## CrSi2 (space group P6422), (0001) surface, 6.3 Å film
LDA results
remark: doubtful: it includes the strain energy of another functional's geometry
surface formation energy: 2.2 J/m2

## hcp Ru (space group P63/mmc), (10-10) surface, 9.4 Å film
EAM (force field) results
surface formation energy: 2.9 J/m2

## orthorhombic PtGe(001), t_film = 9.1 Å
LDA results
remark: doubtful: it includes the strain energy of another functional's geometry
surface formation energy: 1.5 J/m2

## NiAs-type LaI(11-20), t_film = 6.0 Å
PET-OMat-S (machine-learned potential) results
surface formation energy: 0.5 J/m2